We ran r2SCAN+rVV10 with HSE06 band edges on HfSiS/BiOCl monolayer (remark: this method failed a lab check: a barrier's change between two contacts, against spectra) and found that its n-type barrier height is -0.025 eV. When rhombohedral SrSn2As2(0001)/orthorhombic BiF3(100) is calculated with r2SCAN+rVV10 with HSE06 band edges (remark: this method failed a lab check: a barrier's change between two metals on one substrate), the n-type barrier height is 0.79 eV. When an InSb channel with an a-Ti0.7Zr0.3O2 dielectric is calculated with r2SCAN with hybrid band edges (remark: a learned potential made the glass; this method failed its lab check), the conduction band offset (insulator minus the semiconductor) is 2.017 eV. We ran r2SCAN+rVV10 with HSE06 band edges on cubic ThN(111)/cubic PbSe(100) (remark: this method failed a lab check: a barrier's change between two metals on one substrate) and found that its n-type barrier height is -0.02 eV and its p-type barrier height is 0.18 eV. We ran r2SCAN+rVV10 with HSE06 band edges on the SiO2(111) (α-cristobalite structure)/Tl(0001) interface and found that its n-type barrier height is 1.79 eV. When cubic NbN(100)/orthorhombic BiF3(010) is calculated with r2SCAN+rVV10 with HSE06 band edges (remark: this method failed a lab check: a barrier's change between two metals on one substrate), the n-type barrier height is 0.07 eV. When Pm-3m ScAl3(100) on Pna21 BiInO3(110) is calculated with r2SCAN+rVV10 with HSE06 band edges (remark: this method failed a lab check: a barrier's change between two metals on one substrate), the n-type barrier height is 0.96 eV. When TaN(10-10) (P-6m2)/cubic PbS(100) is calculated with r2SCAN+rVV10 with HSE06 band edges (remark: this method failed a lab check: a barrier's change between two metals on one substrate), the n-type barrier height is 0.22 eV. When Mo(110)/BiOBr monolayer is calculated with r2SCAN+rVV10 with HSE06 band edges (remark: this method failed a lab check: a barrier's change between two contacts, against spectra), the n-type barrier height is -0.738 eV. We ran r2SCAN+rVV10 with HSE06 band edges on rhombohedral Ni3S2(10-11)/tetragonal Pb2ZrTiO6(110) [perovskite (100)] (remark: this method failed a lab check: a barrier's change between two metals on one substrate) and found that its n-type barrier height is 1.05 eV. We ran r2SCAN+rVV10 with HSE06 band edges on Hf(0001)/Bi2Se3 monolayer (remark: the sheet didn't stay whole; this method failed a lab check: a barrier's change between two contacts, against spectra) and found that its n-type barrier height is -0.805 eV. We ran r2SCAN+rVV10 with HSE06 band edges on CuPd(110) on SiO2(111) (α-cristobalite structure) and found that its n-type barrier height is 2.97 eV.